According to PBEsol, zircon (ZrSiO4) has a directional harmonic mean hole mass ⟨1/mh*⟩⁻¹ of 2.355 mₑ and a highest Γ-point phonon frequency of the simulation cell of 999.0 cm-1.
At the SCAN level, half-Heusler HfNiSi shows a directional harmonic mean hole mass ⟨1/mh*⟩⁻¹ of 0.676 mₑ, a polycrystalline shear modulus in the Voigt-Reuss-Hill approximation of 99.23 GPa, an E_Hill of 249.4 GPa, a single-crystal elastic constant C11 of 303.4 GPa and a single-crystal elastic constant C12 of 104.6 GPa.
According to PBEsol, zinc-blende CdS has a directional harmonic mean hole mass ⟨1/mh*⟩⁻¹ of 0.264 mₑ, a polycrystalline shear modulus in the Voigt-Reuss-Hill approximation of 17.50 GPa, an E_Hill of 47.94 GPa, a single-crystal elastic constant C11 of 74.14 GPa and a single-crystal elastic constant C12 of 54.88 GPa. When CdS (P63mc) is measured, the hole mass is 0.8 m_e (300 K). When CdS (hexagonal, P63mc) is measured, the shear modulus is 15 GPa (293 K, polycrystal average from single-crystal data) and the Young's modulus is 42 GPa (polycrystal, 293 K).
At the PW91 level, antifluorite Rb2Se (remark: doubtful) shows a directional harmonic mean hole mass ⟨1/mh*⟩⁻¹ of 3.528 mₑ.